a-SiO$_2$ (4.1 OH/nm²), surface O atom (bonded to Si, and to In of the adsorbate; 0.4 Å below the adsorbate-free surface's top heavy atom; one of 2 alike) beside the adsorbed product of the step O-H* + O-InMe2* → (O)2InMe* + CH4 (earlier: InMe3 binds at O-H and loses Me as CH4), surface coverage 0.69 nm⁻²
functional: r2SCAN+rVV10
remark: one small patch, and a learned potential made the glass; the surface is metastable, as it has a lower form; the product may have lower forms
O–Si bond length: 1.60 angstrom
O–In bond length to the adsorbate: 2.01 angstrom